First-principles data

r2SCAN meta-GGA gives CrNi9Sn2 (space group P4/mmm) a n(Sn 5p) per atom summed over filled states of 3.0 and a centroid of the occupied Sn 5p PDOS (EF = 0) of -4.65 eV.